Simulation summary

1. BaAlSi (P-6m2), -1.5% biaxial strain in the (0001) plane: PBEsol lowest q = 0 optical phonon frequency ν_opt (minus sign if imaginary) 109.6 1/cm
2. Hg3S2Te (P3m1): PET-OMat-S (machine-learned potential) lowest q = 0 optical phonon frequency ν_opt (minus sign if imaginary) 17.46 1/cm
3. In4Se3S (P3m1, no. 156): PET-OMAD-S+D3(BJ) (machine-learned potential) lowest q = 0 optical phonon frequency ν_opt (minus sign if imaginary) 22.14 1/cm
4. CoMgO2 (R3m, no. 160): PET-OMat-S (machine-learned potential) (remark: not the ground state) lowest q = 0 optical phonon frequency ν_opt (minus sign if imaginary) 75.52 1/cm
5. cubic LuH2, +1% biaxial strain in the (111) plane, other dimensions held: PBEsol lowest q = 0 optical phonon frequency ν_opt (minus sign if imaginary) 966.5 1/cm
6. Ge3Si3N8 (P-6), +2.4% biaxial strain in the (0001) plane: PBEsol lowest q = 0 optical phonon frequency ν_opt (minus sign if imaginary) 137.3 1/cm, direction-averaged optical dielectric constant 4.840
7. NbScSi2 (Pmn21, no. 31), -2.4% biaxial strain in the (010) plane: PBEsol lowest q = 0 optical phonon frequency ν_opt (minus sign if imaginary) 161.7 1/cm
8. CSi3 (Pm, no. 6): SevenNet-l3i5 (machine-learned potential) lowest q = 0 optical phonon frequency ν_opt (minus sign if imaginary) 96.34 1/cm
9. Zr2TiHfO8 (Immm, no. 71), on the lattice of HfTiGe2O8: r2SCAN lowest q = 0 optical phonon frequency ν_opt (minus sign if imaginary) -173.1 1/cm
10. Hg7Se2Te5 (R3m): PET-OMat-S (machine-learned potential) lowest q = 0 optical phonon frequency ν_opt (minus sign if imaginary) 14.12 1/cm
11. PbAgKN2 (P-4m2, no. 115): PET-MAD-S 1.6 (machine-learned potential) lowest q = 0 optical phonon frequency ν_opt (minus sign if imaginary) -32.05 1/cm
12. LiSbBr4 (R-3m, no. 166): PET-MAD-S 1.6+D3(BJ) (machine-learned potential) lowest q = 0 optical phonon frequency ν_opt (minus sign if imaginary) -29.81 1/cm
13. Al2NiRh (P4/mmm, no. 123): r2SCAN lowest q = 0 optical phonon frequency ν_opt (minus sign if imaginary) 157.4 1/cm
14. Zn2Au (I4/mmm, no. 139), +2.25% uniaxial strain along [110]: PET-MAD-S 1.6 (machine-learned potential) lowest q = 0 optical phonon frequency ν_opt (minus sign if imaginary) 92.61 1/cm
15. beta-AlGaO3, +2.4% biaxial strain in the (010) plane: MACE-MPA-0+D3(BJ) (machine-learned potential) lowest q = 0 optical phonon frequency ν_opt (minus sign if imaginary) 119.4 1/cm
16. Zr3GeO8 (P-43m, no. 215): MACE-MPA-0 (machine-learned potential) lowest q = 0 optical phonon frequency ν_opt (minus sign if imaginary) 120.0 1/cm